Computed values

- Si0.5Ge0.5(100)-(2×1), with one H on each dimer atom, after replacing 3.3 H per nm² by Br, removal of one surface atom as SiBr(g), 1.23 nm² cell: r2SCAN+rVV10 (remark: not checked against measurements; an upper bound; one random arrangement of the alloy) energy cost of removal at the easiest site found, with any ligands abstracted from the surface 5.80 eV
- inward diffusion of H at the Si-terminated MnP-type RhSi(011) surface, axes b < a < c, 1.3 H atoms/nm², from its most stable site up to 2.15 Å deep to that 2.15 to 4.3 Å deep, no tunneling: RPBE + harmonic transition-state theory on rescaled rev-vdW-DF2 geometries and vibrations (remark: not checked against measurements) log₁₀[k(200 °C)/s⁻¹] 7.9, log₁₀[k(300 °C)/s⁻¹] 8.8, log₁₀[k(400 °C)/s⁻¹] 9.4
- a-InGaZnO (In:Ga:Zn = 5:1:3), In atom (bonded to 5 O at 2.05 to 2.22 Å), defect-free, quenched sample 4: r2SCAN with semicore states (remark: such values missed their lab check, which had only other elements; a learned potential made the glass) C_Q (e²qQ/h) of ¹¹⁵In 200 MHz
- Ni interstitial within a freestanding 2H-MoSe$_2$ monolayer: dielectric-dependent range-separated hybrid r2SCAN (remark: the same atoms are lower as another defect; a charge is only barely stable; such values missed their lab check) (+1/0) charge transition level above the VBM 0.04 eV, (+1/0) charge transition level below the CBM 2.39 eV, ε(+1/0) − E$_{vac}$ -5.94 eV
- amorphous In-Ga-Zn oxide (In:Ga:Zn = 2:1:1), metal with a share of the trapped electrons at interstitial H (charge -1; with two electrons trapped on metals): LAK on r2SCAN geometries (remark: such values missed their lab check; a learned potential made the glass; some sites may ionize in a larger cell; some sites aren't minima in HSE06; most sites include a lasting rearrangement of the glass; most sites are probably less stable than at charge +1) mean abs(C_Q) of ⁷¹Ga for 5 sites with Ga as that atom 21.1 MHz, minimum absolute ⁷¹Ga quadrupolar coupling constant C_Q among 5 sites where that atom is Ga 15.0 MHz, largest absolute ⁷¹Ga NQCC (C_Q) across 5 sites where that atom is Ga 35.8 MHz, 1σ spread in the absolute ⁷¹Ga quadrupole coupling constant C_Q across 5 sites where the atom is Ga 8.4 MHz
- CHCHCHCHCH adsorbed on the W (110) facet: optB88-vdW//rev-vdW-DF2 (remark: the same calculation in rev-vdW-DF2 missed its lab check) E$_f$ (vs. CH$_4$(g), H$_2$(g)) 3.04 eV
- Zn-doped monoclinic ZrO$_2$ (P21/c) with Zn on 3.12% of cation sites and charge-compensating vacancies on 1.56% of O sites, clamped to the polar phase's (001) plane at -2% biaxial strain, in its own lowest orientation, one quasi-random Zr31ZnO63 cell: r2SCAN+rVV10 mean Z* of Zn 2.47 e, mean Z* of Zr 5.29 e, mean Z* of O -2.64 e
- low-density a-InGaZnO$_4$ model with ρ = 5.24 g·cm⁻³, O atom (neighbours Ga at 1.88 Å (which has 3 O), Ga at 1.88 Å (4 O), Zn at 2.08 Å (4 O), Zn at 2.34 Å (4 O); 2.84 Å from the defect) at an O vacancy holding one H (charge +1; as H on metal; the missing O was bonded to 1 In, 1 Ga and 1 Zn; nearest metals Ga at 1.5 Å, Zn at 2.4 Å, In at 3.3 Å, Zn at 3.4 Å and Zn at 3.4 Å): r²SCAN (remark: not checked against measurements; a learned potential made the glass; without the cell's charged background, about 0.2 eV higher per unit of positive charge; with the core hole its sign may differ) initial-state O 1s core-level shift (CLS) from the mean O binding energy in the defect-free film 0.81 eV, initial-state O 1s core-level shift (CLS) from the same atom's binding energy in the pristine structure 0.40 eV
- Ge3≡Ge• dangling bond near the SiO$_2$/Ge(001) interface, 0.7 Å into the Ge from interface 1, total charge +1, reaction: Ge-H + H on an anion → bare Ge + H2: HISS + transition-state theory with a kT/h prefactor (remark: one path at one site in one model; not checked against measurements) log10 k$_r$ (s⁻¹, ZPE-corrected, T = 125 °C) 8.2, log10 k$_r$ (s⁻¹, ZPE-corrected, T = 400 °C) 10.4
- (2×1)-reconstructed Si(100) surface with each dimer capped by one NH$_2$ and one H and all NH$_2$ on the same side of the row, band of the symmetric N-H stretch of NH2 bonded to Si (4 modes per cell), 1.2 nm² cell: r2SCAN+rVV10 d$_{avg}$ of the bonds involved in the stretching mode 1.014 Å, longitudinal interatomic force constant (Cartesian IFC) of the bond 41.3 eV/Å²
- amorphous Al$_2$O$_3$ bearing 7.2 OH groups per square nanometer, Si atom (bonded to 3 Cl and Si, and to O of the surface) of intact adsorbed Si2Cl6, coverage 0.90 per nm²: r2SCAN on r2SCAN+rVV10 geometries (remark: one small patch, and a learned potential made the glass; the surface is metastable, as it has a lower form; a bond of the surface opens) Si Bader charge (ground state) 2.39 e, q$_{Bader}$(Si) with the core hole (hole charge included) 1.52 e, change in adsorbate Bader electron population from the ground state to the core-hole state (overestimates electron transfer) 0.22
- Cl atom adsorbed on the Al/Rh-terminated (110) surface of RhAl: detailed balance with unit sticking on r2SCAN+rVV10//rev-vdW-DF2 (remark: the same calculation in rev-vdW-DF2 missed its lab check on binding energies) log10 k$_{des}$ (s⁻¹) at 200 °C -24.6, log10 k$_{des}$ (s⁻¹) at 300 °C -17.9, log10 k$_{des}$ (s⁻¹) at 400 °C -13.1
- substitutional As on the Si site at the Si-terminated CoSi$_2$(111)/Ru(0001) coincidence interface, one solute atom per 0.86 nm², matched at 7:13 surface cells, rotated by 5.2°, Ru strained by 2% and 2%: r²SCAN (remark: this method missed its lab check; an idealized interface, with no sites tried inside the Ru; the conductor would break within itself first) Rice-Wang strengthening energy per solute atom (positive = strengthening, negative = embrittling), solute remaining on the Ru surface -1.25 eV, areal change in interface separation energy caused by the solute, solute left on the Ru surface -0.23 J/m2
- bare Cu(111), ordered monolayer of the phosphonic acid C2H7O3P (R-PO(OH)2 → RPO3H* + ½ H2, R = ethyl): rev-vdW-DF2 (remark: this kind of calculation missed its lab check) SAM packing density with the lowest energy per adsorbate (3.64 vs 4.55 vs 5.21) 4.55 molecules/nm²
- SiOCH, modeled as methylated amorphous SiO$_2$ with 2.8 Si-CH$_3$ and 1.4 OH per nm², reaction O-H* + SiH2(NEt2)2 → O-SiH2(NEt2)* + HNEt2 (SiH2(NEt2)2 = bis(diethylamino)silane), 1.45 nm² cell: ωB97M-V//r2SCAN+rVV10 (remark: not checked against measurements; one patch of a glass that a learned potential made; the slab may have a lower form) reaction energy from the separated reactants to the adsorbed products -1.35 eV, E(separated products) − E(separated reactants) -1.00 eV, by-product desorption energy 0.35 eV
- amorphous gallium-zinc oxide (1:1 Ga:Zn), 11 non-hydroxyl O atoms (those within 4 Å of the defect) at interstitial H (charge -1; as a hydroxyl; nearest metals Zn at 2.5 Å, Ga at 2.6 Å, Zn at 2.6 Å, Zn at 2.6 Å and Zn at 2.6 Å): r²SCAN (remark: not checked against measurements; a learned potential made the glass; it may ionize in a larger cell; metals trap two of the electrons, and in HSE06 such forms are almost never as stable as charge +1; includes a lasting rearrangement of the glass; without the cell's charged background, about 0.2 eV higher per unit of positive charge) average initial-state O 1s core-level binding energy shift relative to the same atoms in the defect-free structure -0.03 eV
- amorphous indium-gallium oxide (1:2 In:Ga), Ga atom (neighbours O at 1.89, 1.95, 1.98, 2.03 and 2.05 Å; nearest metal Ga at 3.02 Å; 1.79 Å from the defect) at an O vacancy (charge +1; the missing O was bonded to 1 In and 3 Ga; nearest metals Ga at 1.8 Å, Ga at 1.8 Å, Ga at 2.3 Å, In at 2.8 Å and Ga at 3.1 Å): LAK on r2SCAN geometries (remark: not checked against measurements; a learned potential made the glass; the isotropic part lacks core polarization; this form is never the stable one in HSE06) isotropic hyperfine parameter for ⁶⁹Ga 311 MHz, principal hyperfine parameter A$_{ii}$(⁶⁹Ga), smallest by absolute value 292 MHz, intermediate-magnitude principal component of the gallium-69 hyperfine interaction 292 MHz, largest-magnitude principal value of the ⁶⁹Ga hyperfine tensor 350 MHz
- [WO$_2$(OH)$_2$(H$_2$O)$_2$](aq) + C$_2$H$_6$O$_2$ ⇌ [WO$_2$(C$_2$H$_5$O$_2$)(OH)(H$_2$O)](aq) + 2 H$_2$O, ligand, in any protonation state: ethylene glycol: ωB97M-V/SMD//B3LYP-D4 with no outer waters (remark: not checked against measurements, and ωB97M-V/SMD's mean absolute error on binding constants is 8.1 log units) log10 equilibrium constant (25 °C) 3.2, standard Gibbs free energy change for the reaction at 25 °C -18.1 kJ mol⁻¹
- perovskite-type CaHfO$_3$, (110) film at -2% biaxial strain, space group Pnma, pseudocubic axes a ≤ b: LDA (remark: not checked against measurements) unit-cell edge length a 3.949 Å, length of lattice vector b 3.949 Å, c lattice parameter 3.859 Å, V/Z 60.12 Å3, average cation–anion–cation bond angle between linked octahedra 144.3 degrees, maximum absolute deviation of the lattice angles α, β, γ from 90° 2.6 degrees
- the Σ17 (223)[1-10] symmetric tilt grain boundary in CsCl-type RuAl: PBEsol (remark: not checked against measurements) work of separation, W$_{sep}$ 4.51 J/m2
- amorphous TiO$_2$ surface bearing 4.1 OH groups per nm², bis(acetylacetonato)dioxomolybdenum adsorbed, 1.46 nm² cell, gas at 10 Pa: transition-state theory on rev-vdW-DF2//r2SCAN+rVV10 (remark: not checked against measurements; a lower, reacted state exists; one patch of a glass that a learned potential made) lg θ$_{eq}$ for molecular adsorption at 250 °C, with no reactions considered -2.8
- cluster of 4 Al atoms on the bare GaAs(110) surface, lowest form found, unreacted with the surface: rev-vdW-DF2 (remark: the same calculation in r2SCAN+rVV10 missed its lab check; may include a change of the surface itself; an atom lies within the surface; the flat form isn't level) detachment energy of one atom to an isolated adatom 1.02 eV
- oxidation by aqueous Cl$_2$ of the Si–Si bond in silicon modeled as a Si(SiH$_3$)F$_2$–SiH$_3$ cluster, 3 further explicit waters, etchant at 1 mol/L, multistep oxidation: PBE0-D3(BJ)/SMD//B3LYP-D4 (remark: this method missed its lab check; the change with temperature is unreliable) base-10 logarithm of the per-bond Eyring rate in s⁻¹ at 80 °C and an etchant concentration of 1 mol L⁻¹ 1.6
- m-ZrO$_2$, Ag on the Zr site (Ag$_{\mathrm{Zr}}$), charge -1: r²SCAN Bader charge of one O atom 3.2 Å from the defect center -1.30 e, Bader charge of one Zr atom 3.3 Å from the defect center 2.65 e, Bader charge of one Zr atom 3.5 Å from the defect center 2.65 e, average net Bader charge of 3 zirconium atoms at a distance of 3.6 Å from the defect centre 2.66 e, Bader charge of one Zr atom 4.0 Å from the defect center 2.64 e
- Y,F-codoped polar orthorhombic ZrO$_2$ (Pca2₁) with Y on 6.25% of cation sites and F on 3.12% of anion sites, stress-free, one quasi-random Zr30Y2O62F2 cell, single domain, axis 1 the long one and 3 along the polarization as counted from fluorite: r²SCAN (remark: not checked against measurements) stiffness coefficient C44 83 GPa, stiffness coefficient C55 79 GPa, stiffness coefficient C66 114 GPa
- Si$_2$Cl$_6$ adsorbed at the a-Si$_3$N$_4$ surface with 4.3 nm⁻² NH$_2$ and 4.3 nm⁻² NH, coverage 0.86 per nm², intact: r2SCAN+rVV10 (remark: one small patch, and a learned potential made the glass; the surface is metastable, as it has a lower form) Bader charge on the adsorbate (net, positive for electron loss) -0.07 e, E$_{vac}$(after adsorption) − E$_{vac}$(before adsorption) 1.59 eV
- loss of one O atom from adsorbed RuO$_2$ to the Ru(0001) surface, leaving RuO* and O*, at an oxygen precoverage of 3.9 atoms per nm², 1.02 nm² cell: harmonic transition-state theory on RPBE//rev-vdW-DF2 (remark: the layer rearranges into a higher form than its reference, and a lower one may exist) log10 k$_f$(200 °C) in s⁻¹ 6.2, log10 k$_f$(300 °C) in s⁻¹ 7.3, log10 k$_f$(400 °C) in s⁻¹ 8.1, log10 of the reverse rate coefficient in s⁻¹ per surface site at 300 °C, for unit coverages of the reacting species 7.1
- aqueous Si–N cleavage of the Si(NHSiH$_3$)$_3$-NH$_2$ cluster model of SiN_x with water as the reactant and H$_2$SO$_4$ as the promoter, 3 further explicit waters, etchant at 1 mol/L, its parts already together, associative path: LC-ωPBE-D3(BJ)/SMD//B3LYP-D4 (remark: this method missed its lab check; in ωB97M-V/SMD it lies below a neighboring minimum, so is no barrier from that side) free energy of the H-transfer transition state TS3 relative to the isolated reactants at 25 °C -19.7 kJ mol⁻¹
- near-interface oxygen vacancy in a-HfO$_2$/a-InGaZn$_4$O$_7$, 2.9 Å into the amorphous InGaZn4O7 from interface 2, total charge 0, reaction: the O vacancy + H2 → 2 H on its cations: HSE06 (remark: one path at one site in one model; the reactants have a lower arrangement; not checked against measurements) forward barrier height 0.50 eV, energy of reaction (final minus initial state) -1.04 eV
- isolated neutral Tc–La diatomic system, lowest electronic state found, head-on collision, by centre-of-mass energy: scalar-relativistic LDA (remark: not checked against measurements) classical turning point at 1 eV 1.660 Å, classical turning point at 3 eV 1.626 Å, classical turning point at 10 eV 1.536 Å, classical turning point at 30 eV 1.393 Å, classical turning point at 100 eV 1.180 Å, classical turning point at 300 eV 0.960 Å
- initially bare rutile SnO2(110), after replacing 0.8 O per nm² by 2 Cl each, 1.29 nm² cell: r2SCAN+rVV10 (remark: sensitive to the slab's thickness) vacuum level shift relative to the unmodified surface, referenced to the electrostatic potential deep in the slab 0.18 eV
- C diffusion in fcc Ag (bulk): r²SCAN (remark: this method missed its lab check) E(substitutional C) − E(most stable C state there) 0.81 eV, excess energy of C on an interstitial site over the most favorable C configuration there 0.00 eV